Computed values

Calculations on the gas-phase reaction Sc(SiH3)Cl2 → ScCl2 + SiH3 with PBE0-D3(BJ) yield a length of the Sc-Si bond to the dissociating ligand before dissociation of 2.713 angstrom, a Σ(Wiberg-Mayer bond orders) to the leaving ligand of 0.82, an inverse compliance constant of the breaking bond of 98 N/m, a net Bader charge on the leaving group in the reactant of -0.53 e and an electronic dissociation energy to unrelaxed fragments of 234 kJ mol⁻¹. With PBE0-D3(BJ), we obtain for the gas-phase reaction ScCp2(SiMe3) → ScCp2 + SiMe3 a length of the Sc-Si bond to the dissociating ligand before dissociation of 2.746 angstrom, a Σ(Wiberg-Mayer bond orders) to the leaving ligand of 0.72, an inverse compliance constant of the breaking bond of 92 N/m, a net Bader charge on the leaving group in the reactant of -0.54 e and an electronic dissociation energy to unrelaxed fragments of 245 kJ mol⁻¹.